r2SCAN meta-GGA predicts that B3 Y4 (No. 63) (remark: the magnetic order is undecided) has a magnetic moment of 0.03 μB/atom.

r2SCAN meta-GGA predicts that BaGa3SbO5 (P1) has a magnetic moment of 0.00 μB/atom.

r2SCAN meta-GGA predicts that Co1 Ru2 Y2 (No. 64) has a magnetic moment of 0.00 μB/atom.

r2SCAN+rVV10 predicts that In1 K1 Se2 (No. 15) has a magnetic moment of 0.00 μB/atom.